Calculated properties

| formula | system | theory | remark | ΔE vs. stoichiometric interface (ref. O2, 0 K, no correction) [eV per O added] |
|---|---|---|---|---|
| MFM capacitor at 0 V (ferroelectric: Pca21 Hf0.5Zr0.5O2 (111), both electrodes: Ir (111)) | 6 cation planes thick, ordered alloy, fcc Ir strained to fit the film, abrupt single-domain model, polarization counted from cubic fluorite, with 1/2 O added for each outermost cation at its top interface, polarized away from the top interface | RPBE on r2SCAN+rVV10 geometries | not checked against measurements; includes any change in the interface's reconstruction | -1.06 |